Within HSE12s, ScIn3C3 (P63/mmc) is found to have a calculated minimum vertical band gap of 1.158 eV and a harmonic average of the effective mass of holes over crystal directions of 0.237 mₑ.